DFT results

With DFT (r2SCAN), we obtain for the (10-10) surface of Sc3Ga4Ge2 (space group P-62m) (17.8 Å film) a density of states within about 0.2 eV of the Fermi level of 0.500 states/eV per atom.

Calculations on the (001) surface plane of VNiGe (space group P2$_{1}$/m) (20.1 Å thick film) with DFT (r2SCAN) yield a density of states within about 0.2 eV of the Fermi level of 0.654 states/eV per atom.

With WC, we obtain for the (10$\bar{1}$0) surface plane of Mn$_{5}$Rh (space group P$\bar{6}$2m) (15.1 Å thick film) a density of states within about 0.2 eV of the Fermi level of 1.280 states/eV per atom.

Calculations on the (0001) surface plane of CuAl$_{4}$ (space group R$\bar{3}$m) (11.1 Å thick film) with hybrid DFT (HSE06) yield a density of states within about 0.2 eV of the Fermi level of 0.265 states/eV per atom.

Calculations on RuFeIr4 (space group Pmmm) with DFT (r2SCAN) yield a density of states within about 0.2 eV of the Fermi level of 0.900 states/eV per atom, a spin polarisation near the Fermi level of -3.83 % and a largest spin moment on one atom of 2.934 μB.

Calculations on Nb$_{3}$Rh$_{7}$ (space group C2/m) with OFR2 yield a density of states within about 0.2 eV of the Fermi level of 0.710 states/eV per atom.

With DFT (r2SCAN), we obtain for ordered PdIn$_{0.5}$Al$_{0.5}$ (space group P4/mmm) a density of states within about 0.2 eV of the Fermi level of 0.314 states/eV per atom.

Calculations on the (001) surface plane of LaNi$_{4}$In$_{6}$ (space group I$\bar{4}$2m) (14.2 Å thick film) with DFT (r2SCAN) yield a density of states within about 0.2 eV of the Fermi level of 0.692 states/eV per atom.

With DFT (PBEsol), we obtain for BaAuGa$_{2}$ (space group R$\bar{3}$m) a density of states within about 0.2 eV of the Fermi level of 0.682 states/eV per atom and a mean Fermi velocity of 4.665 10⁵ m/s.

Calculations on the (001) surface plane of ZrNb$_{2}$Mo$_{2}$ (space group Cmcm) (9.3 Å thick film) with r2SCAN+rVV10 yield a density of states within about 0.2 eV of the Fermi level of 1.124 states/eV per atom.

Calculations on La$_{5}$Ag$_{4}$Al (space group P4/mmm) with GAM yield a density of states within about 0.2 eV of the Fermi level of 1.258 states/eV per atom.

Calculations on a (100) thin film of CaInN (approximately 11 Å thick, indexed in the ordered unit cell, with Hg on the outermost In sites) with hybrid DFT (HSE06) yield a density of states within about 0.2 eV of the Fermi level of 0.245 states/eV per atom.

Calculations on the (110) surface plane of Ir$_{2}$AuZn$_{3}$ (space group P4/mmm) (6.5 Å thick film) with HISS yield a density of states within about 0.2 eV of the Fermi level of 0.303 states/eV per atom.

With HSE12, we obtain for the (110) surface plane of Ir$_{2}$Sn$_{3}$ (space group C2/c) (10.3 Å thick film) a density of states within about 0.2 eV of the Fermi level of 0.332 states/eV per atom.

With hybrid DFT (HSE06), we obtain for Y$_{3}$Co$_{2}$ (space group P$\bar{3}$m1) a density of states within about 0.2 eV of the Fermi level of 0.510 states/eV per atom.

Calculations on the (100) surface plane of BaMnCoP$_{2}$ (space group I$\bar{4}$m2) (7.6 Å thick film) with optB88-vdW yield a density of states within about 0.2 eV of the Fermi level of 0.618 states/eV per atom, a spin polarisation near the Fermi level of -31.16 % and a largest spin moment on one atom of 3.225 μB.

Calculations on the (10-10) surface of Mg3RhCu2In3 (space group P-62m) (6.6 Å film) with HISS yield a density of states within about 0.2 eV of the Fermi level of 0.332 states/eV per atom.

With hybrid DFT (HSE06), we obtain for the (001) surface plane of BaIn$_{3}$Bi$_{2}$ (space group C2/m) (7.9 Å thick film) (remark: doubtful) a density of states within about 0.2 eV of the Fermi level of 0.292 states/eV per atom.

Calculations on the (001) surface plane of MoAl$_{2}$ (space group Cmcm) (5.5 Å thick film) with hybrid DFT (HSE06) yield a density of states within about 0.2 eV of the Fermi level of 0.616 states/eV per atom.

Calculations on a (001) thin film of Ti$_{3}$In (thickness ≈ 10 Å, indexed as {10-10} in the underlying hexagonal cell, Al substituted for the outermost In) with DFT-LDA yield a density of states within about 0.2 eV of the Fermi level of 1.187 states/eV per atom.

With TASK, we obtain for the (10-10) surface of Hf2As (space group P-62m) (6.2 Å film) a density of states within about 0.2 eV of the Fermi level of 0.474 states/eV per atom.

With DFT (PBEsol), we obtain for NiAg2Zn5 (space group I4/mmm) a density of states within about 0.2 eV of the Fermi level of 0.287 states/eV per atom, a shear modulus (Hill average) of 29.25 GPa, a Young's modulus (Hill average) of 81.32 GPa, an elastic constant C11 of 174.7 GPa, an elastic constant C12 of 76.38 GPa and an elastic constant C13 of 121.3 GPa.

With HSE12s, we obtain for VMo (space group Fd$\bar{3}$m) a density of states within about 0.2 eV of the Fermi level of 0.774 states/eV per atom and a mean Fermi velocity of 5.752 10⁵ m/s.

Calculations on the (010) surface of Sc4BBrCl4 (space group C2/m) (5.3 Å film) with vdW-DF3-opt2 yield a density of states within about 0.2 eV of the Fermi level of 0.767 states/eV per atom.

With DFT (PBEsol), we obtain for the (110) surface plane of V$_{2}$MoPd (space group P4/mmm) (4.3 Å thick film) a density of states within about 0.2 eV of the Fermi level of 1.280 states/eV per atom.

Calculations on Y$_{2}$Mo$_{2}$Ge$_{2}$C (space group C2/m) with MS-B86bl yield a density of states within about 0.2 eV of the Fermi level of 0.267 states/eV per atom.

Calculations on Co$_{2}$Pd$_{3}$Ni (space group P3m1) with hybrid DFT (HSE06) yield a density of states within about 0.2 eV of the Fermi level of 0.473 states/eV per atom, a spin polarisation near the Fermi level of -40.39 % and a largest spin moment on one atom of 2.303 μB.

With vdW-DF3-opt2, we obtain for Nb3Te2 (space group I4/mmm) a density of states within about 0.2 eV of the Fermi level of 0.501 states/eV per atom.

With DFT (r2SCAN), we obtain for the (100) surface of EuRh2Ge2 (space group I4/mmm) (4.1 Å film) (remark: doubtful) a density of states within about 0.2 eV of the Fermi level of 0.802 states/eV per atom.

With DFT (r2SCAN), we obtain for ErSF (space group P4/nmm) (remark: not the ground state) a density of states within about 0.2 eV of the Fermi level of 1.605 states/eV per atom, a spin polarisation near the Fermi level of -97.75 % and a largest spin moment on one atom of 2.793 μB.

Calculations on the (100) surface of Ti2IrGe2 (space group P4/mnc) (12.8 Å film) with r2SCAN+SOC yield a density of states within about 0.2 eV of the Fermi level of 0.576 states/eV per atom.

With hybrid DFT (HSE06), we obtain for the (110) surface plane of Zr$_{4}$AuIn$_{3}$ (space group P4/mmm) (4.4 Å thick film) a density of states within about 0.2 eV of the Fermi level of 1.288 states/eV per atom.